r2SCAN on HSE06 geometries predicts that Ta_Si in 4H-SiC (4H polytype, charge 0, spin 1/2, on the quasi-cubic site of Si, about C1 symmetry, nucleus: Si with 4 C at 1.85 to 1.89 Å, 3.15 Å from the atom with the most spin, mean of 2 alike) (remark: not fully relaxed) has a spin-up minus spin-down electron count in the atom's Voronoi cell of 0.019 electrons. r2SCAN on HSE06 geometries gives vanadium (V, which isn't a vacancy) on Hf's site in monoclinic HfO2 (P21/c) (charge +2, spin 1/2, about C1 symmetry, nucleus: Hf with 7 O at 2.01 to 2.29 Å, 2.14 Å from the atom with the most spin) (remark: a lower, rearranged state exists) a spin-up minus spin-down electron count in the atom's Voronoi cell of -0.011 electrons. PBEsol on HSE06 geometries gives Ga on Al's site next to Zr on Al's site in wurtzite AlN (P63mc) (charge 0, spin 1/2, about Cs symmetry, nucleus: Zr with 5 N at 2.06 to 2.72 Å, part of the defect and with the most spin) a spin-up minus spin-down electron count in the atom's Voronoi cell of 0.518 electrons. DD-PBE0 on HSE06 geometries gives Os_Si in β-Si3N4 (charge +1, spin 1/2, about Cs symmetry, nucleus: Si with 4 N at 1.73 Å, 5.36 Å from the atom with the most spin, mean of 2 alike) a spin-up minus spin-down electron count in the atom's Voronoi cell of 0.001 electrons. r2SCAN on HSE06 geometries gives Au on Si's site next to Sb on Si's site in diamond cubic Si (Fd-3m) (charge -1, spin 1/2, about Cs symmetry, nucleus: Si with 3 Si at 2.32 to 2.33 Å and 1 Au at 2.35 Å, 2.35 Å from the atom with the most spin) a spin-up minus spin-down electron count in the atom's Voronoi cell of 0.009 electrons. r2SCAN on HSE06 geometries gives the Ga_Sn-Ta_Sn complex in rutile SnO2 (charge +1, spin 1/2, about Cs symmetry, nucleus: Sn with 6 O at 2.03 to 2.21 Å, 2.21 Å from the atom with the most spin) a spin-up minus spin-down electron count in the atom's Voronoi cell of -0.007 electrons. hybrid DFT (HSE06) gives Cr_Zr in monoclinic ZrO2 (charge 0, spin 1, about C1 symmetry, nucleus: Zr with 7 O at 2.06 to 2.28 Å, 3.27 Å from the atom with the most spin) a spin-up minus spin-down electron count in the atom's Voronoi cell of 0.005 electrons, a s-projected spin magnetization within the atom's PAW sphere of 0.002 electrons and a d-orbital spin population in the atom's PAW sphere of 0.003 electrons. r2SCAN on HSE06 geometries gives the F_O-F_O complex in ordered Hf0.5Zr0.5O2 (Pc) (polar orthorhombic phase, Hf and Zr in alternate (001) planes, charge +1, spin 1/2, on the O site with 1 Hf and 2 Zr at a mean 2.11 Å and the O site with 2 Hf and 1 Zr at a mean 2.11 Å, about C1 symmetry, nucleus: Zr with 7 O at 2.03 to 2.30 Å, 3.47 Å from the atom with the most spin) (remark: this charge is never the stable one) a spin-up minus spin-down electron count in the atom's Voronoi cell of 0.010 electrons. r2SCAN on HSE06 geometries predicts that the Al_Si-V_O complex in zircon-type HfSiO4 (charge 0, spin 1/2, about Cs symmetry, nucleus: Hf with 7 O at 2.06 to 2.21 Å, 3.05 Å from the atom with the most spin) has a spin-up minus spin-down electron count in the atom's Voronoi cell of 0.088 electrons. r2SCAN on HSE06 geometries gives the Sn_Si-Li_i complex in α-quartz SiO2 (P3_221) (charge 0, spin 1/2, about C1 symmetry, nucleus: Sn with 4 O at 1.96 to 2.11 Å, part of the defect and with the most spin) a spin-up minus spin-down electron count in the atom's Voronoi cell of 0.460 electrons. DD-PBE0 on HSE06 geometries gives the V_O-H_i complex in hexagonal La2O3 (charge -3, spin 1, on the O site with 4 La at a mean 2.39 Å, about C3v symmetry, nucleus: La with 7 O at 2.34 to 2.76 Å, 4.02 Å from the atom with the most spin, mean of 6 alike) (remark: not fully relaxed) a spin-up minus spin-down electron count in the atom's Voronoi cell of 0.003 electrons. r2SCAN on HSE06 geometries gives Tc on Ga's site in zinc-blende GaP (F-43m) (charge -1, spin 1/2, about C3v symmetry, nucleus: P with 4 Ga at 2.35 to 2.36 Å, 5.88 Å from the atom with the most spin, mean of 3 alike) a spin-up minus spin-down electron count in the atom's Voronoi cell of 0.009 electrons.